Simulation summary

Task: estimate the GGA-PBEsol result for Ti3Nb2C4 (C2/m).
Answer: formation enthalpy -0.8 eV atom⁻¹

Task: estimate the r2SCAN meta-GGA result for Nd2Ni2Al (Immm) (remark: doubtful: it includes the strain energy of another functional's geometry).
Answer: formation enthalpy -0.4 eV atom⁻¹